Calculated properties

PBE+D3(BJ) predicts that InVO2Se2 (P-6m2) (remark: doubtful) has a DOS near E_F (about ±0.2 eV) of 0.445 states/eV per atom.

GGA-PBE gives a freestanding sheet of TaWS₄ (on the lattice of TaWSe4) a DOS near E_F (about ±0.2 eV) of 0.348 states/eV per atom.

GGA-PBE predicts that Eu₃CoO₄ (#221) has a DOS near E_F (about ±0.2 eV) of 1.319 states/eV per atom, a spin polarisation near the Fermi level of 83.05 %, a G_VRH of 55.93 GPa, an aggregate Young's modulus Y (VRH) of 143.1 GPa, a C11 of 209.7 GPa and a C12 of 56.93 GPa.

WC predicts that IrCoNi2Si4 (Pm) (+3% biaxial strain in the (001) plane) has a DOS near E_F (about ±0.2 eV) of 0.386 states/eV per atom.

GGA-PBEsol predicts that CdSnS2 (P4mm) (remark: doubtful) has a DOS near E_F (about ±0.2 eV) of 0.162 states/eV per atom.

GGA-PBE gives Nb₆BiSb (#200) (-0.5% biaxial strain in the (001) plane) (remark: doubtful) a DOS near E_F (about ±0.2 eV) of 0.445 states/eV per atom.

GGA-PBE gives K₂ZrWO₆ (#123) a DOS near E_F (about ±0.2 eV) of 0.099 states/eV per atom.

GGA-PBEsol gives HfPbCSn (P3m1) a DOS near E_F (about ±0.2 eV) of 0.652 states/eV per atom.

optB86b-vdW predicts that GeTeSe4 (Cmmm) (at 1.5 GPa) has a DOS near E_F (about ±0.2 eV) of 0.577 states/eV per atom.

TPSS predicts that rock-salt EuS (Fm-3m) (-0.8% uniaxial strain along [111]) (remark: doubtful) has a DOS near E_F (about ±0.2 eV) of 0.829 states/eV per atom and a spin polarisation near the Fermi level of 83.45 %.

GGA-PBE predicts that Ru₃Ir (#44) has a DOS near E_F (about ±0.2 eV) of 0.838 states/eV per atom and a ⟨v_F⟩ of 5.778 10⁵ m/s.

GGA-PBE predicts that LuLaCrGa6 (F-43m) has a DOS near E_F (about ±0.2 eV) of 0.444 states/eV per atom, a spin polarisation near the Fermi level of 32.89 % and a largest on-site spin moment of 2.141 μB.

r²SCAN predicts that YSn₃ (#225) has a DOS near E_F (about ±0.2 eV) of 0.674 states/eV per atom and a ⟨v_F⟩ of 6.520 10⁵ m/s.

PBEsol+SOC gives YRh2Si2 (I4/mmm) (at 6 GPa) a DOS near E_F (about ±0.2 eV) of 0.426 states/eV per atom.

GGA-PBE predicts that a freestanding sheet of ReTe₂ has a DOS near E_F (about ±0.2 eV) of 0.677 states/eV per atom.

GGA-PBEsol predicts that MnNiPI (#156) has a DOS near E_F (about ±0.2 eV) of 0.534 states/eV per atom, a ⟨v_F⟩ of 3.017 10⁵ m/s, a spin polarisation near the Fermi level of 53.16 % and a largest on-site spin moment of 3.275 μB.